Relaxed structures from a DFT study of one impact of a neutral 25 eV Ar atom on a rearranged form of amorphous SiO2 with F; incident along the normal, aimed at a point 0.1 Å from the highest Si atom, on a line that passes 0.89 Å from F 0.8 Å above the top and 0.10 Å from Si 0.4 Å below the top

They can include metastable forms, forms that only their symmetry keeps from distorting, and reference structures, such as a clean host or a free molecule. Many lattices were held, and may come from another functional. Learned potentials proposed many of the starting structures, and made any amorphous part.

A slab after an impact (12 F, 12 H, 108 O and 58 Si atoms), relaxed in r2SCAN with the first 38 atoms held:
190
Lattice="11.8639 12.0409 0 -12.2324 12.0409 0 0 0 24.7" pbc="T T F"
H -5.553 8.504 2
H 6.495 8.504 2
H 1.397 2.37 2.221
H -0.609 11.547 2.235
H 1.212 14.411 2.221
H -6.341 16.294 2.189
H 5.707 16.294 2.189
H -0.793 23.588 2.235
O 0.269 11.59 2.618
O 0.085 23.631 2.618
O 0.771 2.226 2.933
O 0.587 14.267 2.933
O -4.071 15.686 3.092
O 7.977 15.686 3.092
H -1.415 4.226 3.212
H -1.599 16.267 3.212
Si -5.477 8.685 3.449
Si 6.571 8.685 3.449
Si -5.627 15.999 3.436
Si 6.421 15.999 3.436
O -4.856 10.182 3.744
O 7.192 10.182 3.744
Si -11.461 12.805 3.654
Si 0.587 12.805 3.654
H 2.94 4.14 3.884
H 2.756 16.181 3.884
Si -2.604 3.98 4.027
Si -2.789 16.021 4.027
O -4.499 7.546 4.092
O -6.972 8.57 4.086
O 5.076 8.57 4.086
O -6.291 14.709 4.147
O 5.757 14.709 4.147
O -4.683 19.587 4.092
O -9.996 12.446 4.21
O 2.052 12.446 4.21
O -5.744 17.223 4.481
O 6.304 17.223 4.481
O -3.161 12.179 4.474
O 8.859 12.174 4.531
O -0.402 0.822 4.762
O -2.954 5.391 4.795
O -0.565 12.869 4.781
O -3.129 17.435 4.781
O -2.34 2.663 4.919
O -2.489 14.716 4.928
Si -4.37 6.181 4.963
Si 7.913 10.929 5.005
Si -4.134 10.973 5
Si -4.546 18.216 4.964
O -8.27 10.695 5.113
O 3.933 10.761 5.087
Si -2.093 13.178 5.208
Si 9.954 13.174 5.214
Si 2.875 4.267 5.321
Si 2.546 16.271 5.307
Si -7.775 9.193 5.368
Si 4.295 9.217 5.375
Si -9.027 12.085 5.45
Si 3.082 12.099 5.425
O 2.643 5.854 5.506
O -7.912 13.215 5.572
Si -6.992 14.536 5.622
Si 5.009 14.648 5.605
O 2.889 8.447 5.674
O 4.184 13.262 5.668
O 2.273 17.809 5.658
O 2.767 20.35 5.687
O -3.159 9.926 5.818
O 8.871 9.933 5.874
O -7.967 15.798 5.947
O 3.98 15.846 5.914
O 6.737 11.474 6.014
O 1.361 15.351 5.952
O 1.664 3.478 6.084
O -5.191 11.584 6.085
O -4.555 6.441 6.539
Si 2.693 7.078 6.521
O -4.705 18.536 6.511
Si 2.603 19.041 6.622
O 5.203 9.012 6.74
O -6.784 9.077 6.674
O 2.241 11.889 6.809
O -9.926 12.005 6.806
O -2.117 13.009 6.827
O 9.968 13.087 6.844
O -5.952 14.356 6.803
O 6.079 14.879 6.794
O -0.654 3.383 7.304
O 1.276 7.14 7.338
Si -2.935 9.785 7.414
O -0.87 15.255 7.414
O 4.018 18.847 7.422
O -3.27 3.25 7.492
Si 0.954 3.379 7.533
O 3.946 6.879 7.55
Si 9.056 9.747 7.485
Si 0.728 15.303 7.459
Si 6.783 11.593 7.637
O -3.42 15.281 7.622
Si -1.884 2.425 7.725
Si -5.113 11.791 7.727
O 1.389 19.2 7.683
O -3.054 8.226 7.815
Si -2.153 14.331 7.811
F -5.55 16.461 7.839
Si -6.961 8.067 7.946
O -1.406 10.171 7.871
Si 7.182 14.625 7.917
O -3.279 20.239 7.855
Si -4.173 7.075 7.958
Si 5.034 7.996 8.025
O 7.399 13.025 8.048
Si -4.98 14.922 8.04
Si -4.343 19.017 7.993
O -1.752 22.368 7.979
O 7.798 10.484 8.226
O -4.032 10.643 8.22
O 1.279 13.974 8.208
O 1.429 2.029 8.277
O 5.316 11.474 8.32
Si -10.266 12.526 8.303
Si 1.833 12.472 8.261
O -4.536 13.174 8.261
O 1.191 16.623 8.28
O 1.253 4.72 8.448
O -6.556 11.465 8.435
Si 0.773 6.254 8.596
O 6.45 7.469 8.589
O -5.538 7.648 8.583
Si 0.784 18.124 8.745
O -0.832 6.38 8.822
O -0.824 18.31 8.806
O 0.69 11.468 8.903
O -11.471 11.612 8.921
O -3.496 6.019 8.996
O -3.518 18.049 8.991
O -7.773 8.752 9.139
Si -0.692 10.725 9.19
O -8.917 12.482 9.199
O -1.745 2.046 9.282
O 4.308 8.737 9.277
O 3.102 12.485 9.256
O -1.911 13.805 9.328
Si -0.952 22.836 9.314
O 6.807 15.111 9.421
Si -7.458 11.957 9.709
Si 4.583 12.009 9.672
O -5.21 15.034 9.685
Si -2.119 6.218 9.795
Si -2.119 18.177 9.777
O 1.438 7.007 9.91
O -0.239 9.318 10.175
O -1.759 11.373 10.201
O 10.26 11.666 10.237
O 1.466 18.379 10.192
O -0.585 21.522 10.195
O 5.451 13.133 10.408
Si 9.708 13.151 10.527
Si -2.361 12.882 10.556
O -6.639 13.034 10.583
F -1.964 16.857 10.625
Si -7.896 9.166 10.684
Si 4.022 9.312 10.734
Si 6.748 14.052 10.657
F -1.929 4.994 10.768
O -2.225 7.555 10.761
Si 1.136 8.303 10.785
O -7.782 10.759 10.761
O 4.417 10.856 10.794
O 8.111 13.184 10.801
Si -5.267 13.881 10.79
O -2.123 19.433 10.799
O -3.926 12.915 10.931
O 2.411 9.185 11.05
O 2.551 20.652 11.209
Si -1.231 8.593 11.431
Si -1.09 20.532 11.374
Si 1.66 19.335 11.481
F -6.725 8.563 11.56
F -1.443 1.709 11.797
F -1.504 13.323 11.809
F 4.759 8.559 11.895
F 6.517 14.814 12.009
O 0.213 19.815 12.02
O 0.15 7.986 12.053
F -5.389 14.606 12.191
F -1.98 9.594 12.353
F -1.859 21.339 12.494
F 2.417 18.481 12.569
